Calculations on In–O bond cleavage in In(OH)F(H2O)-OIn(OH)2(H2O) (a cluster model of In2O3) by HF together with H3O⁺ in aqueous solution (3 further explicit waters, etchant at 1 mol/L, its parts already together, a path on which the metal first binds the new group) with PBE0-D3(BJ)/SMD//B3LYP-D4 (remark: this method missed its lab check; the metal has fewer neighbors than in many solids, so may react far more easily than its film; the metal may hold too few waters; ωB97M-V's barriers on metals are below measured ones; forms with a further bridge, which can be much lower, were left out) yield a Gibbs energy barrier at 25 °C (largest rise from the reactants or any minimum reached first) of 39.8 kJ/mol and a log10 of the Eyring rate per bond in s⁻¹ (25 °C, 1 mol/L of preassociated etchant) of 5.8.